First-principles data

amorphous In-Ga-Zn oxide (In:Ga:Zn = 1:2:1), O atom (neighbours Ga at 1.84 Å (which has 4 O), Ga at 1.89 Å (3 O), Zn at 2.02 Å (4 O); 2.66 Å from the defect) at an O vacancy (charge +1; the missing O was bonded to 1 In and 2 Ga; nearest metals Ga at 1.6 Å, Ga at 2.8 Å, In at 2.8 Å, In at 2.9 Å and Zn at 3.2 Å) by HSE06 on r2SCAN geometries (remark: not checked against measurements; a learned potential made the glass; this form is never the stable one in HSE06) -> Fermi contact coupling A_iso of ¹⁷O -68.0 MHz, ¹⁷O HFC tensor principal value of least magnitude -55.4 MHz, ¹⁷O hyperfine coupling Ayy (intermediate-magnitude principal value) -56.0 MHz, ¹⁷O HFC tensor principal value of greatest magnitude -92.5 MHz
orthorhombic NiSi in Pnma, No. 62, substitutional Si on the Ni sublattice paired with a single Ni vacancy by RPBE (remark: not checked against measurements) -> Eb for Ni vacancy and Si on Ni's site (positive = bound) 0.25 eV
Ti(NH3)F2* dissociation to Ti(NH2)F2* + H* on the TiN(100) surface exposing both N and Ti by rev-vdW-DF2 (remark: the barrier may be too low, as DFT didn't follow the whole path) -> transition-state N–H bond length for the bond being broken 1.41 Å, transition-state imaginary-mode wavenumber with immobile slab atoms, sign dropped 1156 cm⁻¹, q_Bader(ads) at the TS -0.28 e, ZPE difference between transition state and initial state -0.17 eV
gaseous Al(NCO), name: (isocyanato)aluminium by binary-encounter-Bethe (BEB) theory on Hartree-Fock orbitals with an ωB97M-V threshold (remark: not checked against measurements) -> electron-impact total ionization cross section (TICS) at 70 eV 7.19 Å², electron-impact total ionization cross section (TICS) at 100 eV 6.97 Å², electron-impact total ionization cross section (TICS) at 200 eV 5.56 Å², electron-impact total ionization cross section (TICS) at 500 eV 3.30 Å², electron-impact total ionization cross section (TICS) at 1000 eV 2.01 Å²